DFT-HSE06 run on wurtzite GaN [P63mc], Fe on Ga's site next to a vacancy of N, net spin 4 μB at charge 0 and 3 μB at charge -1 (remark: such energies were too low in their lab check) finished: vertical photoionization energy (electron release from charge -1) = 1.41 eV, vertical emission energy if radiative (hole capture at charge -1) = 1.80 eV
HISS run on C-type Sc2O3, O vacancy (VO), net spin 0 μB at charge 0 and 1 μB at charge -1 (remark: such values missed their lab check) finished: vertical photoionization energy (electron release from charge -1) = 1.31 eV, vertical emission energy if radiative (hole capture at charge -1) = 5.34 eV